DFT results

We ran r2SCAN+rVV10 on free-standing 1T-SnS2 monolayer with H at the S site and found that its thermodynamically stable charge state with the Fermi level at mid-gap is 1 e.
We ran r2SCAN+rVV10 on indium vacancy in free-standing single-layer InSe and found that its thermodynamically stable charge state with the Fermi level at mid-gap is -1 e.
When Nb on W's site in free-standing monolayer 2H-WSe2 is calculated with hybrid DFT (HSE06), the thermodynamically stable charge state with the Fermi level at mid-gap is -1 e, the q_max (stable charge states) is 0.00 e and the stable charge state, min. is -1 e.
We ran hybrid DFT (HSE06) on an adatom of Sc on free-standing monolayer h-BN and found that its thermodynamically stable charge state with the Fermi level at mid-gap is 0.00 e, its q_max (stable charge states) is 1 e and its stable charge state, min. is -1 e.
We ran hybrid DFT (HSE06) on an adatom of K on free-standing monolayer 2H-WS2 and found that its thermodynamically stable charge state with the Fermi level at mid-gap is 1 e, its q_max (stable charge states) is 1 e and its stable charge state, min. is 0.00 e.
We ran hybrid DFT (HSE06) on an adatom of Au on the S face of free-standing Janus 2H-WSSe monolayer and found that its thermodynamically stable charge state with the Fermi level at mid-gap is 0.00 e, its q_max (stable charge states) is 1 e and its stable charge state, min. is 0.00 e.
When an adatom of C on free-standing monolayer 2H-MoS2 is calculated with rev-vdW-DF2, the thermodynamically stable charge state with the Fermi level at mid-gap is 0.00 e.
When W on an outer site of N in free-standing monolayer WSi2N4 is calculated with dielectric-dependent range-separated hybrid r2SCAN, the thermodynamically stable charge state with the Fermi level at mid-gap is 0.00 e, the q_max (stable charge states) is 0.00 e and the stable charge state, min. is -1 e.
We ran dielectric-dependent range-separated hybrid r2SCAN on free-standing 1T-PtSe2 monolayer with Fe at the Pt site and found that its thermodynamically stable charge state with the Fermi level at mid-gap is 0.00 e, its q_max (stable charge states) is 1 e and its stable charge state, min. is -1 e.
When an adatom of O on free-standing monolayer MoSi2N4 is calculated with r2SCAN+rVV10, the thermodynamically stable charge state with the Fermi level at mid-gap is -1 e.
When 2V_S (adjacent, same sublayer) in free-standing monolayer 1T-HfS2 is calculated with dielectric-dependent range-separated hybrid r2SCAN (remark: a further charge may be stable), the thermodynamically stable charge state with the Fermi level at mid-gap is 2 e, the q_max (stable charge states) is 2 e and the stable charge state, min. is 0.00 e.
When V substituting for Mo in a free-standing 2H-MoSe2 monolayer is calculated with rev-vdW-DF2, the thermodynamically stable charge state with the Fermi level at mid-gap is -1 e.